DFT results

[r²SCANh] Cu3Li5S4 (P-42m, tetragonal): E_f = -1.04 eV atom⁻¹
[DFT-r2SCAN] AuPd2EuP (P4/nmm, tetragonal): E_f = -0.82 eV atom⁻¹
[r²SCAN+rVV10] PaCsF6 (Cmme, orthorhombic): E_f = -3.92 eV atom⁻¹
[DFT-r2SCAN] Al4Au4Ba (I4/m, tetragonal): E_f = -0.64 eV atom⁻¹
[DFT-r2SCAN] ReCsN2S (Pbcm, orthorhombic): E_f = -0.50 eV atom⁻¹
[DFT-r2SCAN] Ga2Cd2Sm (Imma, orthorhombic): E_f = -0.43 eV atom⁻¹
[BEEF-vdW] NiThSi (I4_1md, tetragonal): E_f = -0.82 eV atom⁻¹
[r²SCAN+U] VLiSiO5 (Cmme, orthorhombic): E_f = -2.62 eV atom⁻¹
[DFT-r2SCAN] Pt2MnLu2 (Cmmm, orthorhombic): E_f = -0.94 eV atom⁻¹
[DFT-PBE] MnTlAs (P4/nmm): E_f = -0.11 eV atom⁻¹
[DFT-PBE] RhNb9 (Cmcm, orthorhombic): E_f = 0.01 eV atom⁻¹
[r²SCAN+rVV10] MoTlCl4 (P-1, triclinic): E_f = -1.26 eV atom⁻¹
[r²SCAN+rVV10] KMgInSb2 (P3m1): E_f = -0.53 eV atom⁻¹
[r²SCAN+rVV10] LaTeI (Pnma): E_f = -1.76 eV atom⁻¹
[r²SCAN+rVV10] MnLiGeF7 (Pnn2, orthorhombic): E_f = -2.87 eV atom⁻¹
[DFT-r2SCAN] InPd6Gd (Fm-3m, cubic): E_f = -0.66 eV atom⁻¹
[DFT-PBEsol] Fe2BaP2 (I4/mmm, tetragonal): E_f = -0.92 eV atom⁻¹
[r²SCAN+rVV10] CoF2 (P-3m1, trigonal): E_f = -2.21 eV atom⁻¹; vs experiment: CoF2 (P42/mnm): formation enthalpy = -159 kcal/mol (single crystal, 298 K)
[PBE+U] SrLa3Co2O8 (Cm): E_f = -2.82 eV atom⁻¹
[DFT-PBE] NaCl-type MnN: E_f = -0.21 eV atom⁻¹
[DFT-r2SCAN] UO2Cl2 (I4/mmm, tetragonal): E_f = -2.55 eV atom⁻¹; vs experiment: UO2Cl2 (Pnma): formation enthalpy = -2.5784 eV/atom (298.15 K)
[DFT-PBE] CrBe3LiS5 (P3m1, trigonal): E_f = -1.04 eV atom⁻¹
[r²SCAN+U] beta-Fe2O5P (I4_1/amd, tetragonal): E_f = -2.08 eV atom⁻¹
[r²SCAN+rVV10] Rh7Mn5Sb2 (R-3m, rhombohedral): E_f = -0.53 eV atom⁻¹